SevenNet-l3i5 (machine-learned potential) predicts that rhombohedral Cs2SrTe2O8 (R-3m) has a lowest zone-centre optic mode frequency (negative when imaginary) of -54.35 cm⁻¹.